DFT results

Cu adatom on single-layer 1T-SnS₂; r2SCAN+rVV10; shortest interatomic distance to S at the equilibrium adsorption site (lowest in energy): 2.23 Å; adsorption height at the most stable site, measured from the clean surface's topmost atom: 0.10 Å; net atomic charge from Bader analysis at the most stable site: 0.46 e; unsigned Hirshfeld spin moment of the adatom in its ground-state adsorption site: 0.17 μ_B
single Ru adatom on monolayer MoS2 under 1.5% of biaxial tension; r2SCAN+rVV10; shortest interatomic distance to S at the equilibrium adsorption site (lowest in energy): 2.25 Å; adsorption height at the most stable site, measured from the clean surface's topmost atom: 1.19 Å; net atomic charge from Bader analysis at the most stable site: 0.43 e; unsigned Hirshfeld spin moment of the adatom in its ground-state adsorption site: 1.32 μ_B